gaseous Ir(C2H4)2, name: bis(ethylene)iridium / B2GP-PLYP-D3(BJ)//ωB97X-D3(BJ) (remark: not checked against measurements; a ground state's spin is unsure; the ion may have a lower form) / first adiabatic ionization energy: 7.42 eV
gaseous IrO2Cl, name: chlorodioxoiridium / r2SCAN-D4//ωB97X-D3(BJ) (remark: not checked against measurements) / first adiabatic ionization energy: 10.07 eV / vertical first electron affinity: 2.03 eV / adiabatic electron affinity (AEA): 2.55 eV / VDE (anion): 2.75 eV
gaseous TiCl2(OSiMe3), name: dichloro(trimethylsiloxo)titanium / ωB97M-V//ωB97X-D3(BJ) (remark: not checked against measurements) / adiabatic ionization energy (rearranged cation): 7.74 eV
gaseous GeFI, name: fluoroiodogermylene / CCSD(T)//ωB97X-D3(BJ) (remark: not checked against measurements) / first adiabatic ionization energy: 9.37 eV / adiabatic electron affinity (AEA): 1.41 eV
gaseous AsHEt, name: ethylhydridoarsenic / PBE0-D3(BJ)//ωB97X-D3(BJ) / first adiabatic ionization energy: 7.89 eV
gaseous C7H4N (SMILES N#Cc1[c]cccc1) / ωB97M-V//ωB97X-D3(BJ) (remark: not checked against measurements) / first adiabatic ionization energy: 8.90 eV
gaseous Hf(SiH3)Cl2, name: dichloro(silyl)hafnium / ωB97M-V//ωB97X-D3(BJ) (remark: not checked against measurements) / first adiabatic ionization energy: 7.32 eV
gaseous ZrF, name: zirconium monofluoride / PBE0-D3(BJ)//ωB97X-D3(BJ) (remark: not checked against measurements; a ground state's spin is unsure) / first adiabatic ionization energy: 6.55 eV / vertical first electron affinity: 0.96 eV / adiabatic electron affinity (AEA): 0.99 eV
gaseous Al(NMe2), name: (dimethylamido)aluminium / CCSD(T)//ωB97X-D3(BJ) (remark: not checked against measurements) / first adiabatic ionization energy: 7.91 eV
gaseous C2H, name: ethynyl radical / B2GP-PLYP-D3(BJ)//ωB97X-D3(BJ) / first adiabatic ionization energy: 11.49 eV / adiabatic electron affinity (AEA): 3.04 eV
gaseous CF3OCF3, name: bis(trifluoromethyl) ether / r2SCAN-D4//ωB97X-D3(BJ) / first adiabatic ionization energy: 12.55 eV
gaseous SeO2Br2, name: dibromodioxoselenium / ωB97M-V//ωB97X-D3(BJ) (remark: not checked against measurements; the ion is at best metastable) / first adiabatic ionization energy: 11.00 eV
gaseous CH2NHMe, name: methylaminomethyl radical / r2SCAN-D4//ωB97X-D3(BJ) / first adiabatic ionization energy: 5.99 eV
gaseous Se(NH2)(NEtMe), name: amido(ethylmethylamido)selenium / CCSD(T)//ωB97X-D3(BJ) (remark: not checked against measurements; the ion is at best metastable) / first adiabatic ionization energy: 7.38 eV / adiabatic electron affinity (anion is a weakly bound complex of fragments): -0.13 eV / negative-ion vertical detachment energy (ion made up of loosely held fragments): 2.12 eV
gaseous As, name: arsenic atom / ωB97M-V//ωB97X-D3(BJ) (remark: not checked against measurements; an atom's spin-orbit lowering may be too small) / first adiabatic ionization energy: 9.61 eV
gaseous NH2Cl, name: chloroamine / B2GP-PLYP-D3(BJ)//ωB97X-D3(BJ) (remark: not checked against measurements) / first adiabatic ionization energy: 9.52 eV / adiabatic electron affinity (anion is a weakly bound complex of fragments): 1.51 eV / negative-ion vertical detachment energy (ion made up of loosely held fragments): 4.01 eV
gaseous C2F5CN, name: pentafluoropropionitrile / PBE0-D3(BJ)//ωB97X-D3(BJ) (remark: not checked against measurements; DFT may falsely share the charge between the ion's pieces) / adiabatic ionization energy (the cation is much stretched): 12.01 eV
gaseous RhI3, name: rhodium triiodide / B2GP-PLYP-D3(BJ)//ωB97X-D3(BJ) (remark: not checked against measurements; a ground state's spin is unsure) / adiabatic ionization energy (rearranged cation): 9.07 eV / adiabatic electron affinity (AEA): 3.20 eV
gaseous Y(OEt)2, name: diethoxoyttrium / ωB97M-V//ωB97X-D3(BJ) (remark: not checked against measurements) / first adiabatic ionization energy: 5.34 eV
gaseous TeCl(OiPr), name: chloro(isopropoxo)tellurium / CCSD(T)//ωB97X-D3(BJ) (remark: not checked against measurements; the ion is at best metastable) / first adiabatic ionization energy: 8.15 eV
gaseous Mo(CO)(PF3), name: carbonyl(trifluorophosphine)molybdenum / CCSD(T)//ωB97X-D3(BJ) (remark: not checked against measurements; a large triples correction; a ground state's spin is unsure) / first adiabatic ionization energy: 6.81 eV
gaseous OBr2, name: oxygen dibromide / B2GP-PLYP-D3(BJ)//ωB97X-D3(BJ) / first adiabatic ionization energy: 10.08 eV
gaseous GaCl2(NHMe2), name: dichloro(dimethylamine)gallium / ωB97M-V//ωB97X-D3(BJ) (remark: not checked against measurements) / first adiabatic ionization energy: 6.38 eV
gaseous GaFI2, name: fluorodiiodogallium / ωB97M-V//ωB97X-D3(BJ) (remark: not checked against measurements) / first adiabatic ionization energy: 9.89 eV / adiabatic electron affinity (AEA): 2.06 eV